DFT results

formula	symmetry	case	functional	result	experiment
Pd2Pt5Zn	Pbam, No. 55	substitutional manganese on the platinum site (site 3 of 3), 5% Mn doping	HSE06	spin polarization near the Fermi level -24.30 %; highest spin moment of any atom 4.375 Bohr magnetons	-
cadmium sulphide(010) slab	Pmmn, No. 59	19.1 Å thick	HSE06	calculated band gap 2.37 eV	bulk CdS (phase not stated): band gap 2.4 eV (direct, bulk)
Al2Ni3	Fdd2, No. 43	-	PBEsol	density of states N(E) averaged over approximately E_F ± 0.4 eV 0.628 states/eV per atom	-
Sb3Y4	I-43d, No. 220	substitutional silicon on the antimony site, on 1 of 12 sublattice sites	r²SCAN	length of lattice vector a 9.173 Å; ⟨d_NN⟩ (dopant site, 8-fold coordination) 3.064 Å; ΔV_atom/V_atom -0.986 %	-
Ti6Al7	R-3m	neutral Al-on-Ti antisite (16-fold site), 52-atom cell	HSE06	density of states N(E) averaged over approximately E_F ± 0.4 eV 0.386 states/eV per atom	-
In2PAs	Pmn21	(100) surface, 4.2 Å film	HISS	calculated band gap 2.51 eV	-
Ca4PSn(101) slab	P4/mmm, No. 123	4.1 Å thick	r²SCAN	density of states N(E) averaged over approximately E_F ± 0.2 eV 0.651 states/eV per atom	-
NbNiZr7	Fmm2, No. 42	-	r²SCAN	crystal density 6.996 g/cm^3; average nearest-neighbor distance 2.854 Å; length of lattice vector a 3.277 Å; length of lattice vector b 14.76 Å; lattice constant c 15.51 Å; Zr–neighbour distance averaged over the 12 closest atoms 3.151 Å	-